Relaxed structures from a DFT study of these cases:
- a layer of atomic F on the N-terminated ε-TaN(10-11) surface; 4.8 F atoms/nm²
- subsurface interstitial F under the N-terminated ε-TaN(10-11) surface
- inward diffusion of F at the N-terminated ε-TaN(10-11) surface
- outward diffusion of F at the N-terminated ε-TaN(10-11) surface
- the transition state for diffusion of F into the N-terminated ε-TaN(10-11) surface

They can include metastable forms, forms that only their symmetry keeps from distorting, and reference structures, such as a clean host or a free molecule. Many lattices were held, and may come from another functional. Learned potentials proposed many of the starting structures, and made any amorphous part.

A slab (4 F, 45 N and 45 Ta atoms), relaxed in rev-vdW-DF2 with the first 33 atoms held:
94
Lattice="9.488 0 0 -3.4012 8.8574 0 0 0 25.2" pbc="T T F"
N 0.359 2.33 5.5
N 5.551 5.282 5.5
N 1.255 8.235 5.5
Ta 6.535 0.306 6.053
Ta 2.239 3.258 6.053
Ta -2.057 6.211 6.053
Ta 0.359 0.523 6.462
N 7.238 2.316 6.462
Ta 5.551 3.475 6.462
N 2.942 5.268 6.462
Ta 1.254 6.428 6.462
N -1.355 8.221 6.462
Ta 3.671 0.74 6.87
Ta -0.625 3.692 6.87
Ta 4.566 6.645 6.87
N 3.864 2.828 7.423
N -0.433 5.78 7.423
N 4.759 8.732 7.423
N 5.551 0.68 7.949
N 1.254 3.633 7.949
N 6.446 6.585 7.949
Ta 7.431 1.608 8.502
Ta 3.134 4.561 8.502
Ta -1.162 7.513 8.502
N 2.942 0.666 8.91
Ta 1.254 1.825 8.91
N -1.355 3.619 8.91
Ta 6.446 4.778 8.91
N 3.837 6.571 8.91
Ta 2.15 7.73 8.91
Ta 4.566 2.043 9.318
Ta 0.27 4.995 9.318
Ta 5.462 7.948 9.318
N -0.429 1.18 9.875
N 4.761 4.13 9.876
N 0.466 7.086 9.876
N 6.446 1.984 10.403
N 2.149 4.931 10.404
N -2.146 7.882 10.408
Ta 4.034 5.869 10.949
Ta 8.331 2.919 10.95
Ta -0.266 8.819 10.956
Ta 6.453 0.18 11.352
N 3.831 1.97 11.374
Ta 2.147 3.124 11.356
N -0.449 4.926 11.374
Ta -2.142 6.072 11.355
N 4.736 7.88 11.364
Ta 0.277 0.4 11.773
Ta 5.459 3.35 11.774
Ta 1.166 6.305 11.778
N 0.473 2.488 12.33
N 5.662 5.437 12.319
N 1.36 8.398 12.311
N 7.338 3.3 12.809
N 3.055 6.226 12.835
N 2.143 0.312 12.871
Ta 4.01 1.246 13.445
Ta -0.271 4.217 13.444
Ta 4.943 7.163 13.418
N 9.028 0.339 13.773
Ta 7.342 1.511 13.785
N 4.739 3.26 13.803
Ta 3.053 4.421 13.791
N 0.449 6.218 13.845
Ta -1.266 7.357 13.823
Ta 6.381 4.659 14.231
Ta 2.092 7.628 14.189
Ta 1.169 1.719 14.252
N 5.659 0.847 14.725
N 1.345 3.797 14.798
N 6.553 6.702 14.838
N 3.98 7.51 15.313
N 3.071 1.526 15.449
Ta 5.003 2.597 15.843
Ta 5.832 8.594 15.825
Ta 0.877 5.611 15.926
Ta 3.932 5.607 16.138
N 0.356 1.729 16.232
N 5.645 4.57 16.205
N 1.437 7.635 16.173
Ta 8.144 2.716 16.251
Ta -0.507 8.353 16.293
Ta 6.434 0.071 16.667
Ta 2.137 3.005 16.716
Ta 7.056 6.056 17.043
N 6.469 1.975 17.112
N 2.376 4.94 17.139
N -0.51 6.344 17.071
N -2.32 8.071 17.171
F -1.561 4.114 17.706
F 2.194 2.24 18.449
F 3.258 8.087 18.364
F 6.279 5.888 18.753

A slab (4 F, 45 N and 45 Ta atoms), relaxed in rev-vdW-DF2 with the first 33 atoms held:
94
Lattice="9.488 0 0 -3.4012 8.8574 0 0 0 25.2" pbc="T T F"
N 0.359 2.33 5.5
N 5.551 5.282 5.5
N 1.255 8.235 5.5
Ta 6.535 0.306 6.053
Ta 2.239 3.258 6.053
Ta -2.057 6.211 6.053
Ta 0.359 0.523 6.462
N 7.238 2.316 6.462
Ta 5.551 3.475 6.462
N 2.942 5.268 6.462
Ta 1.254 6.428 6.462
N -1.355 8.221 6.462
Ta 3.671 0.74 6.87
Ta -0.625 3.692 6.87
Ta 4.566 6.645 6.87
N 3.864 2.828 7.423
N -0.433 5.78 7.423
N 4.759 8.732 7.423
N 5.551 0.68 7.949
N 1.254 3.633 7.949
N 6.446 6.585 7.949
Ta 7.431 1.608 8.502
Ta 3.134 4.561 8.502
Ta -1.162 7.513 8.502
N 2.942 0.666 8.91
Ta 1.254 1.825 8.91
N -1.355 3.619 8.91
Ta 6.446 4.778 8.91
N 3.837 6.571 8.91
Ta 2.15 7.73 8.91
Ta 4.566 2.043 9.318
Ta 0.27 4.995 9.318
Ta 5.462 7.948 9.318
N -0.425 1.178 9.877
N 4.76 4.134 9.874
N 0.466 7.086 9.874
N 6.447 1.986 10.4
N 2.15 4.932 10.404
N -2.145 7.875 10.413
Ta 8.334 2.918 10.946
Ta 4.031 5.875 10.951
Ta -0.271 8.81 10.963
Ta 6.446 0.182 11.354
N 3.833 1.967 11.365
Ta 2.151 3.125 11.358
N -0.448 4.929 11.37
Ta -2.141 6.074 11.37
N 4.731 7.885 11.359
Ta 0.284 0.386 11.777
Ta 5.464 3.356 11.767
Ta 1.17 6.308 11.774
N 0.475 2.477 12.323
N 5.653 5.454 12.325
N 1.361 8.395 12.322
N 7.335 3.306 12.803
N 3.044 6.244 12.844
N 2.153 0.278 12.903
Ta 4.016 1.255 13.419
Ta -0.272 4.203 13.429
Ta 4.912 7.186 13.416
N 9.024 0.338 13.784
Ta 7.339 1.51 13.777
N 4.742 3.276 13.785
Ta 3.06 4.434 13.787
N 0.47 6.2 13.797
Ta -1.265 7.305 13.931
Ta 1.168 1.705 14.227
Ta 6.361 4.668 14.227
Ta 2.062 7.629 14.239
N 5.655 0.859 14.722
N 1.363 3.798 14.787
N 6.453 6.73 14.789
N 3.072 1.545 15.313
N 3.921 7.548 15.314
Ta 5.02 2.622 15.815
Ta 0.882 5.592 15.852
Ta 5.801 8.583 15.866
N -0.845 6.562 16.032
N 0.372 1.722 16.208
Ta 8.175 2.744 16.19
N 5.648 4.596 16.215
Ta 3.954 5.658 16.181
N 1.363 7.697 16.272
Ta -0.493 8.579 16.404
Ta 2.174 3.028 16.614
Ta 6.409 0.133 16.695
Ta 6.946 6.132 17.042
N 6.521 2.061 17.093
N 2.364 4.921 17.16
N -2.353 8.089 17.258
F -1.245 4.366 17.467
F 2.603 1.499 17.905
F 3.152 8.251 18.445
F 6.651 5.804 18.884

A slab (4 F, 45 N and 45 Ta atoms), relaxed in rev-vdW-DF2 with the first 33 atoms held:
94
Lattice="9.488 0 0 -3.4012 8.8574 0 0 0 25.2" pbc="T T F"
N 0.359 2.33 5.5
N 5.551 5.282 5.5
N 1.255 8.235 5.5
Ta 6.535 0.306 6.053
Ta 2.239 3.258 6.053
Ta -2.057 6.211 6.053
Ta 0.359 0.523 6.462
N 7.238 2.316 6.462
Ta 5.551 3.475 6.462
N 2.942 5.268 6.462
Ta 1.254 6.428 6.462
N -1.355 8.221 6.462
Ta 3.671 0.74 6.87
Ta -0.625 3.692 6.87
Ta 4.566 6.645 6.87
N 3.864 2.828 7.423
N -0.433 5.78 7.423
N 4.759 8.732 7.423
N 5.551 0.68 7.949
N 1.254 3.633 7.949
N 6.446 6.585 7.949
Ta 7.431 1.608 8.502
Ta 3.134 4.561 8.502
Ta -1.162 7.513 8.502
N 2.942 0.666 8.91
Ta 1.254 1.825 8.91
N -1.355 3.619 8.91
Ta 6.446 4.778 8.91
N 3.837 6.571 8.91
Ta 2.15 7.73 8.91
Ta 4.566 2.043 9.318
Ta 0.27 4.995 9.318
Ta 5.462 7.948 9.318
N -0.426 1.175 9.881
N 4.76 4.129 9.88
N 0.467 7.087 9.884
N 6.444 1.975 10.407
N 2.15 4.936 10.407
N -2.148 7.898 10.392
Ta 8.322 2.907 10.945
Ta 4.024 5.873 10.957
Ta -0.26 8.819 10.962
N -0.448 4.924 11.337
Ta -2.168 6.092 11.28
Ta 6.454 0.172 11.375
N 3.839 1.968 11.38
Ta 2.16 3.125 11.353
N 4.741 7.877 11.381
Ta 0.278 0.383 11.789
Ta 5.464 3.342 11.772
Ta 1.171 6.303 11.797
N 0.486 2.448 12.309
N 5.633 5.446 12.305
N 1.364 8.391 12.344
N 7.336 3.245 12.839
N 2.163 0.341 12.877
N 3.055 6.248 12.861
F -1.679 5.513 13.326
Ta -0.149 4.1 13.413
Ta 4.023 1.251 13.451
Ta 4.938 7.166 13.461
N 9.038 0.322 13.832
Ta 7.335 1.463 13.799
N 4.701 3.243 13.817
Ta 3.041 4.44 13.819
N 0.487 6.224 13.873
Ta -1.212 7.468 13.917
Ta 1.18 1.712 14.251
Ta 6.217 4.578 14.302
Ta 2.081 7.61 14.261
N 5.658 0.829 14.781
N 1.366 3.783 14.834
N 6.528 6.74 14.874
N 3.057 1.583 15.383
N 3.966 7.528 15.382
Ta 4.993 2.586 15.913
Ta 0.735 5.526 15.935
Ta 5.887 8.578 15.895
N 0.367 1.724 16.235
Ta 8.18 2.862 16.22
Ta 3.882 5.611 16.203
N 5.595 4.586 16.28
N 1.335 7.534 16.273
Ta -0.391 8.576 16.265
Ta 6.415 0.112 16.732
Ta 2.169 3.004 16.746
Ta 7.143 5.967 16.898
N -0.801 4.687 16.988
N 6.586 2.057 17.113
N -2.07 7.949 17.145
N 2.301 4.939 17.155
F 2.138 2.207 18.469
F 3.141 8.196 18.464
F 6.604 5.688 18.697

A slab (4 F, 45 N and 45 Ta atoms), relaxed in rev-vdW-DF2 with the first 33 atoms held:
94
Lattice="9.488 0 0 -3.4012 8.8574 0 0 0 25.2" pbc="T T F"
N 0.359 2.33 5.5
N 5.551 5.282 5.5
N 1.255 8.235 5.5
Ta 6.535 0.306 6.053
Ta 2.239 3.258 6.053
Ta -2.057 6.211 6.053
Ta 0.359 0.523 6.462
N 7.238 2.316 6.462
Ta 5.551 3.475 6.462
N 2.942 5.268 6.462
Ta 1.254 6.428 6.462
N -1.355 8.221 6.462
Ta 3.671 0.74 6.87
Ta -0.625 3.692 6.87
Ta 4.566 6.645 6.87
N 3.864 2.828 7.423
N -0.433 5.78 7.423
N 4.759 8.732 7.423
N 5.551 0.68 7.949
N 1.254 3.633 7.949
N 6.446 6.585 7.949
Ta 7.431 1.608 8.502
Ta 3.134 4.561 8.502
Ta -1.162 7.513 8.502
N 2.942 0.666 8.91
Ta 1.254 1.825 8.91
N -1.355 3.619 8.91
Ta 6.446 4.778 8.91
N 3.837 6.571 8.91
Ta 2.15 7.73 8.91
Ta 4.566 2.043 9.318
Ta 0.27 4.995 9.318
Ta 5.462 7.948 9.318
N -0.427 1.174 9.878
N 4.759 4.133 9.876
N 0.468 7.087 9.881
N 6.445 1.978 10.406
N 2.151 4.939 10.403
N -2.146 7.881 10.414
Ta 8.323 2.908 10.94
Ta 4.022 5.879 10.949
Ta -0.264 8.819 10.96
N -0.445 4.924 11.337
Ta 6.449 0.178 11.374
N 3.839 1.963 11.375
Ta 2.163 3.129 11.352
Ta -2.142 6.078 11.367
N 4.734 7.887 11.377
Ta 0.279 0.396 11.785
Ta 5.456 3.339 11.764
Ta 1.176 6.311 11.787
N 0.482 2.475 12.305
N 5.629 5.453 12.294
N 1.364 8.392 12.346
N 7.34 3.297 12.838
N 2.153 0.329 12.872
N 3.05 6.247 12.861
Ta -0.195 4.209 13.304
Ta 4.026 1.256 13.444
Ta 4.931 7.184 13.443
N 9.041 0.331 13.829
Ta 7.35 1.488 13.822
N 4.711 3.261 13.799
Ta 3.03 4.438 13.824
Ta -1.247 7.381 13.84
N 0.437 6.197 13.88
Ta 6.248 4.685 14.153
Ta 1.163 1.73 14.253
Ta 2.076 7.603 14.255
N 5.667 0.832 14.778
N 1.322 3.815 14.832
N 6.57 6.699 14.821
F -1.356 4.468 14.992
N 3.056 1.592 15.359
N 3.97 7.515 15.366
Ta 5.025 2.604 15.887
Ta 5.903 8.533 15.883
Ta 0.785 5.551 16.035
N 5.704 4.581 16.218
Ta 3.964 5.608 16.186
Ta -0.402 8.569 16.228
N 0.414 1.678 16.289
N 1.327 7.544 16.266
Ta 8.223 2.736 16.368
Ta 6.418 0.086 16.727
Ta 2.214 3.009 16.741
Ta 7.172 5.95 17.012
N -0.721 4.693 17.148
N -2.044 7.922 17.14
N 6.585 2.021 17.16
N 2.37 4.963 17.159
F 3.072 8.14 18.447
F 2.191 2.258 18.481
F 6.613 5.703 18.792
